First-principles data

Bi3SbSeTe5 (space group P1), point defect Sn_Bi (next to 1 Se and 5 Te), 1 in every 9 substituted by r2SCAN+rVV10 (remark: doubtful: it includes the strain energy of another functional's geometry) → energy of substitution 0.2 eV